First-principles data

| formula | symmetry | case | theory | remark | result | measured |
|---|---|---|---|---|---|---|
| garnet-type Mn3Al2Ge3O12 | - | - | r2SCAN+U | the magnetic order is undecided | maximum local magnetic moment 4.38 Bohr magnetons; magnetisation μ_0M 0.00 T; energy change from FM to the most stable non-FM ordering -3 meV per magnetic atom | - |
| Cs2PtH6 | Fm-3m, no. 225 | - | hybrid DFT (HSE06) | - | calculated direct band gap 4.89 eV | - |
| rock-salt MgSe | Fm-3m | - | DFT (r2SCAN) | - | density ρ 4.18 g/cm³; energy relative to competing phases 11 meV/atom; cohesive energy (E_coh) 3.58 eV per atom | density = 4.2 g/cm³ (rock salt); MgSe (phase not stated): cohesive energy = 662 kJ/mol (heats of formation) |
| Fe9O10 | P-1, no. 2 | - | r2SCAN+U | - | bulk modulus B 160 GPa | - |
| CaFe2O4-type strontium indate | - | - | TASK | - | calculated E_g^dir − E_g (TASK) 0.06 eV | - |
| LiF | Fm-3m | - | DFT (r2SCAN) | - | shear modulus G 58 GPa; elastic modulus (E) 139 GPa | shear modulus = 48.9 GPa (298 K, Hill average of single-crystal elastic constants, ultrasonic), Young's modulus = 91 GPa |
| Ga2PbTe | I-42d, no. 122 | - | hybrid DFT (HSE06) | - | calculated energy gap 0.00 eV | - |
| Mn5Fe3 | Cmmm, no. 65 | (021) surface | DFT (r2SCAN) | - | surface formation energy 2.12 J/m^2 | - |